Simulation summary

Calculations on a near-interface Si dangling-bond defect backed by one N and two C at nitrided SiO2 on 4H-SiC(11-20) (0.6 Å into the 4H-SiC from interface 1, total charge 0, reaction: Si-H + NH3 → Si-NH2 + H2) with r2SCAN+rVV10 (remark: one path at one site in one model; the bonds that change differ from those named; not checked against measurements) yield a TS energy vs. isolated neutral passivated site + NH$_{3}$(g) of 1.29 eV.
With RPBE, we obtain for a Si dangling bond with three Si back-bonds in the near-interface region of Si(001) covered by Al$_{2}$O$_{3}$ (0.9 Å into the Si from interface 1, the upper (001) face of Si against Al2O3, total charge 0, reaction: Si-H + NH3 → Si-NH2 + H2) (remark: one path at one site in one model; an end point may not be fully relaxed; more than one step, with one saddle converged; not checked against measurements) a TS energy vs. isolated neutral passivated site + NH$_{3}$(g) of 2.49 eV.